| Formula | Symmetry | Functional | Enthalpy of formation [eV atom⁻¹] | expt. |
|---|---|---|---|---|
| Au4KNa | F-43m | BEEF-vdW | -0.3 | - |
| Ba2CaBi2 | Pnma | r2SCAN+rVV10 | -1.2 | - |
| As2PtSr | P21/c | r2SCAN meta-GGA | -0.9 | - |
| Zn2HfSnN4 | Pc | r2SCAN meta-GGA | -0.6 | - |
| C54-titanium disilicide | - | r2SCAN meta-GGA | -0.5 | formation enthalpy = -42.9 kcal/mol (orthorhombic) |
| platinous bromide | Pnnm | r2SCAN meta-GGA | -0.3 | PtBr2 (phase not stated): formation enthalpy = -82 kJ/mol (298 K) |
| BiCs2Rb | P63/mmc | r2SCAN+rVV10 | -0.5 | - |
| CoCuLi4N2 | P6/mmm | r2SCAN+rVV10 | -0.3 | - |
| Mg2NSb | Cmcm | r2SCAN meta-GGA | -0.5 | - |
| SnGeO2 | P4mm | r2SCAN meta-GGA | -1.2 | - |
| CsFe4Te4 | Imm2 | r2SCAN meta-GGA | -0.4 | - |
| GeSe2Sn | Pmn21 | rev-vdW-DF2 | -0.4 | - |
| GaAl3Sb4 | I-42m | r2SCAN+rVV10 | -0.2 | - |
| LaO5S2Ti2Y | I4mm | r2SCANh | -3.2 | - |
| Ge2Se3 | P63/mmc | vdW-DF-cx | -0.2 | - |
| AuLaPb | F-43m | r2SCANh | -0.9 | - |